DFT results

Calculations on a neutral Se vacancy (site 1 of 3) in In4Ga2Te3Se3 (space group P3m1) (36-atom cell) with RS-DDH yield a calculated max. energy gap near E$_{F}$ of 0.623 eV and a calculated energy gap between occupied and unoccupied states of 0.623 eV.
With LDA, we obtain for monoclinic BeAl$_{13}$P$_{4}$As$_{10}$ (space group C2, no. 5) a calculated max. energy gap near E$_{F}$ of 1.167 eV and a calculated energy gap between occupied and unoccupied states of 0.000 eV.
Calculations on Ruddlesden-Popper Ba$_{2}$ZrO$_{4}$ (space group I4/mmm, no. 139) with vdW-DF2 yield a calculated max. energy gap near E$_{F}$ of 3.233 eV and a calculated energy gap between occupied and unoccupied states of 3.233 eV.
With DD-r2SCANH, we obtain for a neutral missing Cs atom (VCs) in cubic Cs$_{2}$CdNiF$_{6}$ (space group Fm$\bar{3}$m, no. 225) (30 atoms per supercell) (remark: not the ground state; doubtful: the run may have ended in a false, metastable or unconverged electronic or spin state) a calculated max. energy gap near E$_{F}$ of 5.076 eV and a calculated energy gap between occupied and unoccupied states of 0.000 eV.